First-principles data

With r²SCAN, we obtain for tetragonal AgCuSb in I4/mmm, No. 139 a formation energy from the elements of 0.07 eV/atom. With HISS, we obtain for a (110) slab of monoclinic KCuH2 in C2/m, No. 12 (12.5 Å thick) (remark: doubtful: it includes the strain energy of another functional's geometry) a surface formation energy of 0.37 J/m².